cubic (3C) carbon 10 microns thick at a doping level of 1 x 10^16 cm^-3
functional: Quantum ESPRESSO (PBE)
remark: an upper limit
log10 of the tunnelling current at breakdown: -20 A/cm²

cubic (3C) SiC layer with a thickness of 11 µm and a doping density of 7 × 10¹⁵ cm⁻³
functional: VASP (PBE)
remark: an upper limit
log10 of the tunnelling current at breakdown: -20 A/cm²